## amorphous gallium-zinc oxide (1:5 Ga:Zn), Zn atom (bonded to 4 O; 3.91 Å from the defect) at interstitial H (charge +1; as a hydroxyl; nearest metals Zn at 2.3 Å, Zn at 2.4 Å, Zn at 2.4 Å, Ga at 2.6 Å and Zn at 3.1 Å)
HSE06 on r²SCAN geometries results
remark: such values missed their lab check; a learned potential made the glass; includes a lasting rearrangement of the glass
⁶⁷Zn C_Q: -38.3 MHz